According to DFT (r2SCAN), a neutral Co-site vacancy in Bi₂CoTi₄ (space group C2/c) (28-atom cell, from the pure elements) has a ΔEf of 2.9 eV.
At the PET-MAD-S 1.6 (machine-learned potential) level, InAg₂BaSe₄ (space group I4̄2m) (remark: without LO-TO splitting) shows a maximum zone-center phonon frequency (no LO-TO splitting) of 204 cm-1.